First-principles data

NaYIn2Br6 (R3), +1.8% shear strain between [0001] and [11-20] by r²SCAN => energy relative to the unstrained cell 0.247 meV/atom, shear stress 0.129 GPa
zinc silicon nitride (No. 160), shear strain of +2.25% between the [1-100] and [0001] directions by r²SCAN => energy relative to the unstrained cell 1.347 meV/atom, shear stress 1.777 GPa